{"compound": "Ba2MnTe3", "space_group": "Pnma", "method": "r²SCANh", "calculated band gap with spin-orbit coupling [eV]": 2.08, "density [g/cm³]": 5.29, "energy above competing phases [meV/atom]": -11}